Calculated properties

BN (F-43m), Si_N, q = -1 by r²SCAN → distance from Si to B (the 4 nearest B) 1.79 Å, stretching force constant between Si and B (the 4 nearest B) 27.1 eV/Å²
amorphous InGaZnO4 (a-InGaZnO4), In atom (neighbours O at 2.08, 2.09, 2.18, 2.21 and 2.23 Å; nearest metal Ga at 3.08 Å; 4.6 Å from the defect) at an O vacancy (charge +1; the missing O was bonded to 1 In, 1 Ga and 1 Zn; nearest metals Ga at 1.7 Å, Zn at 2.1 Å, In at 2.4 Å, Zn at 3.0 Å and Ga at 3.5 Å) by HSE06 on r²SCAN geometries (remark: a learned potential made the glass; this form is never the stable one in HSE06) → net s spin on the atom (in its PAW sphere) 0.002 electrons, net p spin on the atom (in its PAW sphere) 0.001 electrons, net d spin on the atom (in its PAW sphere) 0.001 electrons
aqueous cleavage of the B-O bond of [BF3-OH]⁻ by HF with H3O⁺, 3 more waters included explicitly, 1 mol dm⁻³ etchant with its components already associated, proceeds directly with no adduct by ωB97M-V/C-PCM//B3LYP-D4 (remark: this method missed its lab check; the change with temperature is unreliable) → log10 of the Eyring rate per bond in s⁻¹ (80 °C, 1 mol/L of preassociated etchant) 3.8
Br⁻ + SnH⁺ ion-pair channel of gas-phase SnHBr under electron impact by B2GP-PLYP-D3(BJ)//ωB97X-D3(BJ) (remark: not checked against measurements) → thermochemical threshold energy at 0 K 7.36 eV
amorphous SiO2 with 4.1 OH per nm², reaction imidazole → N2C3H3* + H* (by N-H scission, opening one of the surface's Si-O bonds), 1.45 nm² cell, gas at 10 Pa by transition-state theory on HSE06-D3(BJ)//r²SCAN+rVV10 (remark: r2SCAN+rVV10 missed its lab check on sticking probabilities; one patch of a glass that a learned potential made; the product can fall back, so it assumes a further step that takes 1 s; the slab has a lower form; with estimated vibrations) → log10 of the net rate per site in s⁻¹, ignoring competing reactions (150 °C) -17.1, log10 of the net rate per site in s⁻¹, ignoring competing reactions (250 °C) -13.5, log10 of the net rate per site in s⁻¹, ignoring competing reactions (350 °C) -13.5, log10 of the net rate per site in s⁻¹, ignoring competing reactions (450 °C) -13.6
Si dangling bond with three C back bonds near the interface of SiO2 on 4H-SiC{0001} polar faces, 0.8 Å into the 4H-SiC from interface 1, the Si face, (0001), of 4H-SiC against SiO2, total charge 0, reaction: Si-H + HF → Si-F + H2 by HISS (remark: one path at one site in one model; not checked against measurements) → forward barrier 1.61 eV, reverse barrier 2.12 eV, reaction energy (final less initial state) -0.51 eV
[Sn(OH)3]- in aqueous media, trigonal-pyramidal geometry, singlet state by ωB97M-V/SMD//B3LYP-D4 with 12 explicit outer waters → mean total intrinsic atomic orbital charge on the outer waters -0.45 e
Si, Tc_i, charge +1, atom: Tc with 10 Si at 2.43 to 2.74 Å, part of the defect by r²SCAN ΔSCF (remark: such values missed their lab check, which had only other elements; one k-point can split like atoms by about 0.3 eV) → initial-state part of the Tc 3d shift (relative to Tc on Si's site at charge -1) 1.87 eV